Simulation summary

Within DFT-r2SCAN, Nb_Ta in AlCTa2 (space group P6_3/mmc, No. 194) is found to have a local magnetic moment on Nb of 0 μB, a relaxation volume of 0.6 Å³, a shortest Nb-C interatomic distance of 2.19 Å and a shortest Nb-Al interatomic distance of 2.84 Å.